Simulation summary

At the Stillinger-Weber (force field) level, Cd3ZnS4 (space group P3m1) (-1.2% biaxial strain in the (0001) plane) shows a strain energy of 3.190 meV per atom and an avg. in-plane stress (+ = tension) of -1.846 GPa.